r2SCAN+SOC predicts that Ta on the Sn site (Ta_Sn) in delta-AuSn (P63/mmc) (1-in-16 replacement) (remark: doubtful) has an energy of substitution of 2.15 eV.

vdW-DF2 predicts that BaO6Ta4 (P4/mmm) has a DOS near E_F (about ±0.4 eV) of 0.210 states/eV per atom.